Calculated properties

Crystal	Space group	System	Theory	Result
intermetallic Co₅Ag₃	P3m1, #156	gold dopant on a silver site (site 2 of 3), x_Au = 16.7%	GGA-PBEsol	average DOS within approximately ±0.4 eV of the Fermi level 0.932 states/eV per atom; spin polarization near EF -64.93 %; cell spin magnetic moment 16.84 Bohr magnetons; max. atomic spin moment ms 1.774 Bohr magnetons
ordered In₀.₃₇₅Ga₀.₅Al₀.₁₂₅N	Pm, #6	neutral aluminum-on-gallium antisite defect (site 2 of 4), 32-atom cell, μi = μi(pure element)	GGA-PBEsol	formation energy -1.59 eV
CaGe2O5	Pbam	Ga substituting for Ge (5-fold site), 1 in 8	r²SCAN	cell spin magnetic moment 1 Bohr magnetons; max. atomic spin moment ms 0.240 Bohr magnetons
MgNiSi (magnesium nickel silicide)	Pnma, #62	-	r²SCAN	average DOS within approximately ±0.4 eV of the Fermi level 0.354 states/eV per atom